DFT results

Within PET-OMat-S (machine-learned potential), Te-site Bi (BiTe) in manganese(II) telluride (MnTe) in I-4m2 (substitution level 1/16) (remark: doubtful) is found to have an energy of substitution of 1.5 eV.
The (11-20) facet of Y₂TeS in P6₃/mmc (thickness t = 8.0 Å) was studied in LDA, where its workfunction equals 3.4 eV.
Within PBEsol, a (001)-oriented film of ferrous fluoride (FeF₂) (film thickness ~10 Å) (remark: not the ground state) is found to have a maximum atom-resolved spin moment of 3.526 μB.
Zr₂V₃Pt intermetallic in P6₃/mmc was studied in WC (remark: doubtful: it includes the strain energy of another functional's geometry), where its ΔE_f equals -0.4 eV/atom.
The (100) facet of ferrous selenate (FeSeO₄) in Pmn2₁ (thickness t = 11.9 Å) was studied in r2SCAN+rVV10 (remark: not the ground state), where its maximum atom-resolved spin moment equals 3.539 μB.
Within HSE06, the hafnium tantalum platinum silicide HfTaPt₂Si₂ in Pmn2₁ is found to have a ΔE_f of -1.0 eV/atom.
Within HSE06, dicalcium manganate (Ca₂MnO₄) in Pbam is found to have a net magnetization of 0.4 μ_B/atom.
The (11-20) facet of Fe₂Co intermetallic in P-3m1 (thickness t = 7.9 Å) was studied in MEAM (force field), where its E_surf equals 2.4 J/m2.
The (11-20) facet of WCuAl intermetallic in P3₁12 (thickness t = 8.8 Å) was studied in r2SCAN+SOC, where its electronic density of states near the Fermi level (within about 0.2 eV) equals 0.679 states/eV per atom.
Rb₂GeBr₂I₂ in I4/mmm was studied in HSE06, where its calculated band-gap energy equals 1.8 eV.
the strontium ruthenium gallium oxide Sr₄RuGaO₈ in Cmmm was studied in PBEsol (remark: not the ground state), where its calculated maximum gap around the Fermi energy equals 0.928 eV and its calculated ε(lowest unoccupied) − ε(highest occupied) equals 0.216 eV.
Within r2SCAN+rVV10, Sn-site Co (CoSn) in SnSb₂Te₄ in R-3m (substitution level 1/4) is found to have a unit-cell edge length a of 4.294 Å, a cell length c of 41.16 Å, a mean dopant-site bond length (CN = 6) of 2.840 Å and a relative variation of the volume per atom of -3.941 %.
A (101)-oriented film of iron cobalt nitride Fe₆Co₂N (~8 Å thick, indexed on the ordered crystal's axes, outermost Co replaced by Ni) was studied in r2SCAN, where its net magnetization equals 2.2 μ_B/atom.
The (111) facet of scandium tin oxide Sc₆Sn₂O in Fm-3m (thickness t = 20.5 Å) was studied in r2SCAN, where its E_surf equals 1.2 J/m2.
The (001) surface of KFeCl4 in P21/c (14.6 Å film) was studied in r2SCAN+rVV10, where its net magnetization equals 0.8 μ_B/atom.
Within EAM (force field), the (110) facet of Zr₄Co intermetallic in Ibam (thickness t = 10.9 Å) is found to have an E_surf of 1.5 J/m2.